DFT results

cristobalite-type boron arsenate in I-4, 300 K by r2SCAN meta-GGA → κL 39 W/mK, κ_lat without phonon-isotope scattering 39 W/mK, lattice thermal conductivity including grain-boundary scattering (100 nm grains) 20 W/mK, phonon thermal diffusivity Dph 18 mm²/s, CV/V 2.12 MJ/(m³ K), heat-capacity-weighted anharmonic linewidth (% of frequency) 0.70
trigonal Ba3Sb2 (tribarium diantimonide) in P-3m1, 600 K by r²SCAN+rVV10 → lattice thermal conductivity along the a axis 0.62 W/mK, lattice thermal conductivity along the b axis 0.62 W/mK, lattice part of the thermal conductivity along c 0.55 W/mK